Calculated properties

crystal & symmetry & case & theory & remark & result \\
\hline
InSb3Te6 & Cm & - & r2SCAN+D4 & - & density of states within about 0.4 eV of the Fermi energy 0.129 states/eV per atom \\
MnCoBi2Sb2 & Pm & - & PBE & - & density of states within about 0.4 eV of the Fermi energy 0.599 states/eV per atom; DOS spin polarization near E_F -22.01 %; maximum site-projected spin moment 2.752 μB \\
Hf2CN & R-3m & - & PBE & - & density of states within about 0.4 eV of the Fermi energy 0.214 states/eV per atom \\
Ga2Pt3La & P6/mmm & substitutional aluminum on the gallium site, 25% Al-doped & LDA & doubtful & density of states within about 0.4 eV of the Fermi energy 0.481 states/eV per atom \\
Ti2HfN3 & P-3m1 & neutral vacancy on the titanium sublattice (site 3 of 3), simulation box of 48 atoms & PBEsol & - & density of states within about 0.4 eV of the Fermi energy 0.370 states/eV per atom \\
Ge5C & P-62m & - & LDA & - & density of states within about 0.4 eV of the Fermi energy 0.050 states/eV per atom \\
In5IrLa & P4/mmm & neutral iridium on the indium site (12-fold site), simulation box of 28 atoms & optB88-vdW & - & density of states within about 0.4 eV of the Fermi energy 0.412 states/eV per atom \\
GeSi3C3Sn & Cm & substitutional phosphorus on the silicon site (next to 2 C), 16.7% P-doped & r²SCAN & - & density of states within about 0.4 eV of the Fermi energy 0.133 states/eV per atom \\
Hf3CN2 & P2/m & - & PBEsol & - & density of states within about 0.4 eV of the Fermi energy 0.247 states/eV per atom \\
rutile ruthenia & - & - & vdW-DF-cx & - & density of states within about 0.4 eV of the Fermi energy 0.680 states/eV per atom \\
Ti6GaAlC2 & P4/mmm & - & r2SCAN+rVV10 & - & density of states within about 0.4 eV of the Fermi energy 0.621 states/eV per atom \\
PdCoFe2 & P4/mmm & - & PBEsol & - & density of states within about 0.4 eV of the Fermi energy 0.834 states/eV per atom; DOS spin polarization near E_F -53.60 %; maximum site-projected spin moment 2.790 μB \\
NbTaCN & P3m1 & - & PBEsol & - & density of states within about 0.4 eV of the Fermi energy 0.489 states/eV per atom \\
WMoB4 & R3m & S substituting for B (site 2 of 4), 1 in 16 & LDA & - & density of states within about 0.4 eV of the Fermi energy 0.257 states/eV per atom \\
SnNbS4 & P2/m & neutral sulfur interstitial, simulation box of 24 atoms & PBE+D3(BJ) & - & density of states within about 0.4 eV of the Fermi energy 0.309 states/eV per atom \\
NiCo2Si6 & P-3m1 & neutral silicon on the cobalt site, simulation box of 36 atoms & r²SCAN & - & density of states within about 0.4 eV of the Fermi energy 0.197 states/eV per atom \\
IrPtSi2 & P21/m & Ga substituting for Si (6-fold site), 25% Ga & PBE & - & density of states within about 0.4 eV of the Fermi energy 0.250 states/eV per atom \\
SnGe & P-3m1 & substitutional phosphorus on the germanium site (next to 1 Ge and 3 Sn), 6.25% P-doped & r²SCAN & - & density of states within about 0.4 eV of the Fermi energy 0.162 states/eV per atom \\
TaNbSi2C4 & P3m1 & - & WC & - & density of states within about 0.4 eV of the Fermi energy 0.367 states/eV per atom \\
Si5C3Ge2 & I-4m2 & substitutional indium on the silicon site (site 3 of 3), 10% In-doped & LDA & - & density of states within about 0.4 eV of the Fermi energy 0.148 states/eV per atom \\
Zn5In & R32 & Ga substituting for Zn (9-fold site), 1 in 20 & PBE & - & density of states within about 0.4 eV of the Fermi energy 0.275 states/eV per atom \\
Heusler SnFe2Ti & - & - & PBE & - & density of states within about 0.4 eV of the Fermi energy 0.411 states/eV per atom \\
Nb2TiTaO8 & Pmmm & - & optB86b-vdW & - & density of states within about 0.4 eV of the Fermi energy 0.530 states/eV per atom; DOS spin polarization near E_F 13.67 %; maximum site-projected spin moment 0.351 μB \\
FeRuBi2O6 & R3 & neutral lithium interstitial, simulation box of 30 atoms & AM05 & not the ground state & density of states within about 0.4 eV of the Fermi energy 0.556 states/eV per atom; DOS spin polarization near E_F -22.51 %; total magnetic moment per cell 14.14 μB; maximum site-projected spin moment 3.656 μB \\
CdCaLi4Ge2 & R-3m & substitutional indium on the calcium site, 1-in-4 replacement & r²SCAN & - & density of states within about 0.4 eV of the Fermi energy 0.219 states/eV per atom \\
TaTiSi4 & F222 & - & WC & - & density of states within about 0.4 eV of the Fermi energy 0.286 states/eV per atom \\
NbTi5N6 & C2/m & - & r²SCAN & - & density of states within about 0.4 eV of the Fermi energy 0.414 states/eV per atom \\
Mo2W2SeTe7 & Pm & neutral vacancy on the tungsten sublattice (next to 1 Se, 5 Te and 2 W), simulation box of 24 atoms & rVV10 & - & density of states within about 0.4 eV of the Fermi energy 0.477 states/eV per atom \\
HfWO4 & P-1 & - & PBEsol & - & density of states within about 0.4 eV of the Fermi energy 0.464 states/eV per atom \\
SnSiGe2 & Pmn21 & substitutional gallium on the tin site, 1-in-8 replacement & LDA & - & density of states within about 0.4 eV of the Fermi energy 0.097 states/eV per atom \\
eta2-CuAl & - & - & PBE+D3(BJ) & - & density of states within about 0.4 eV of the Fermi energy 0.208 states/eV per atom \\
Al3Ag & C2/m & substitutional lead on the aluminum site (next to 4 Ag and 8 Al), 1-in-27 replacement & PBE & - & density of states within about 0.4 eV of the Fermi energy 0.355 states/eV per atom \\